Within hybrid DFT (HSE06), Os replacing Al (Os_{Al}) in corundum (aluminium oxide) (charge +1, spin 1, about C1 symmetry, nucleus: Os with 6 O at 1.94 to 2.02 Å, part of the defect and with the most spin) (remark: transition-metal guests' couplings missed their lab check; not fully relaxed; the orbital term is left out, and may be large; the isotropic part lacks core polarization; in a test radical the isotropic part was over 25% off the all-electron value) is found to have an axial ¹⁸⁹Os hyperfine coupling b (A∥ = a + 2b) of 45.0 MHz.
Within r2SCAN on HSE06 geometries, Os on Hf's site in monoclinic HfO2 [P21/c] (charge -1, spin 1/2, about C1 symmetry, nucleus: Os with 6 O at 2.01 to 2.21 Å, part of the defect and with the most spin) (remark: transition-metal guests' couplings missed their lab check; the orbital term is left out, and may be large; the isotropic part lacks core polarization; in a test radical the isotropic part was over 25% off the all-electron value) is found to have an axial ¹⁸⁹Os hyperfine coupling b (A∥ = a + 2b) of 51.3 MHz.
Within hybrid DFT (HSE06), substitutional Os (Os_{C}) in cubic diamond (carbon) (charge +1, spin 1/2, about D2d symmetry, nucleus: Os with 12 C at 1.83 to 2.59 Å, part of the defect and with the most spin) (remark: transition-metal guests' couplings missed their lab check; the orbital term is left out, and may be large; the isotropic part lacks core polarization; in a test radical the isotropic part was over 25% off the all-electron value) is found to have an axial ¹⁸⁹Os hyperfine coupling b (A∥ = a + 2b) of 75.9 MHz.
Os replacing Ti (Os_{Ti}) in tetragonal strontium titanium oxide (charge +3, spin 1/2, about C1 symmetry, nucleus: Os with 6 O at 1.82 to 1.89 Å, part of the defect and with the most spin) was studied in PBEsol on HSE06 geometries (remark: transition-metal guests' couplings missed their lab check; some of the distortion may be the host's own; the orbital term is left out, and may be large; the isotropic part lacks core polarization), where its axial ¹⁸⁹Os hyperfine coupling b (A∥ = a + 2b) equals -68.0 MHz.
Within hybrid DFT (HSE06), Os replacing Al (Os_{Al}) in wurtzite aluminium nitride [P6₃mc] (charge -2, spin 3/2, about C3v symmetry, nucleus: Os with 4 N at 2.10 to 2.21 Å, part of the defect and with the most spin) (remark: transition-metal guests' couplings missed their lab check; the orbital term is left out, and may be large; the isotropic part lacks core polarization; in a test radical the isotropic part was over 25% off the all-electron value) is found to have an axial ¹⁸⁹Os hyperfine coupling b (A∥ = a + 2b) of 10.1 MHz.
Os replacing Si (Os_{Si}) in 4H-carborundum (4H polytype, charge -1, spin 1/2, on the hexagonal site of Si, about Cs symmetry, nucleus: Os with 4 C at 2.00 to 2.06 Å, part of the defect and with the most spin) was studied in DD-PBE0 on HSE06 geometries (remark: transition-metal guests' couplings missed their lab check; the orbital term is left out, and may be large; the isotropic part lacks core polarization), where its axial ¹⁸⁹Os hyperfine coupling b (A∥ = a + 2b) equals 77.9 MHz.
Os replacing Si (Os_{Si}) in alpha-quartz silicon(IV) oxide [P3₂21] (charge +2, spin 1, about C2 symmetry, nucleus: Os with 4 O at 1.77 to 1.78 Å, part of the defect and with the most spin) was studied in DD-PBE0 on HSE06 geometries (remark: transition-metal guests' couplings missed their lab check; the ground state is unsure; the orbital term is left out, and may be large; the isotropic part lacks core polarization), where its axial ¹⁸⁹Os hyperfine coupling b (A∥ = a + 2b) equals -11.4 MHz.